DFT results

Task: estimate the r2SCAN+rVV10 result for monoclinic ZnBe₂S₃ (#9).
Answer: V/N 15.9 Å^3/atom